First-principles data

At the HSE12s+SOC level, a (001)-oriented film of Lu2ZrO5 (approximately 11 Å thick, indexed in the ordered unit cell, with Y on the outermost Lu sites) shows an electron affinity of 1.0 eV. According to DFT-HSE06, the (11-20) face of Ga2AlB2As5 (R3m, no. 160) (3.7 Å thin film) has an electron affinity of 3.8 eV.